Simulation summary

crystal & space group & method & remark & ΔHf [eV per atom] \\
\hline
ZrWO5 & #6 & PBEsol & - & -2.7 \\
Sn2HgSeTe2 & #156 & PET-OMat-S (machine-learned potential) & - & -0.2 \\
Zr3ZnN & #63 & PBE & - & -0.9 \\
Mg2MnTa2O8 & #15 & PBE+U & - & -3.1 \\
In8P7Sb & Cm & PBE & - & -0.2 \\
RuPdNi2Ge4 & #6 & LAK & doubtful: it includes the strain energy of another functional's geometry & -0.2 \\
Zn2NCl & #115 & MACE-MPA-0 (machine-learned potential) & - & -0.2 \\
Ga2NAs & #115 & PBEsol & - & -0.1 \\